Ga dangling bond (backed by three N) with Si in place of the Ga near the interface of SiO2 on the polar faces of GaN, distance from interface 1 0.6 Å, within GaN, (0001) Ga-face in contact with SiO2 / r2SCAN (remark: one site in one model; not checked against measurements) / passivation reaction energy (negative if exothermic) exchanging atoms with Si and α-Ga (Fermi level at mid-gap of GaN) -0.20 eV